r²SCAN on HSE06 geometries run on zinc-blende AsGa (F-43m, #216), arsenic vacancy complexed with a gallium vacancy, charge -1, spin 1/2, about Cs symmetry, nucleus: As with 4 Ga at 2.45 to 2.47 Å, 2.47 Å from the atom with the most spin (remark: this charge is never the stable one) finished: arsenic-75 quadrupolar coupling constant C_Q = -17.4 MHz, integrated spin magnetization in the atom's Voronoi volume = 0.054 electrons